Computed values

crystal	system	theory	remark	adsorption energy (negative if bound) [eV]
SiMe3(OEt) adsorbed on amorphous SiO2 with 4.1 OH per nm²	coverage 0.69 per nm², intact	r2SCAN+rVV10 in VASP	this method missed its lab check; one small patch, and a learned potential made the glass; the surface is metastable, as it has a lower form	-1.03
PH3 adsorbed on Si(110), with one H on each top Si atom	coverage 0.80 per nm², intact	rev-vdW-DF2//r2SCAN+rVV10	not checked against measurements	-0.15